Simulation summary

1. K2Te (Fm-3m), K vacancy: r2SCAN+rVV10 with HSE06 band edges (remark: further charges may be stable) (0/-1) thermodynamic transition level above the valence band edge 1.18 eV, (0/-1) thermodynamic transition level below the conduction band edge 1.82 eV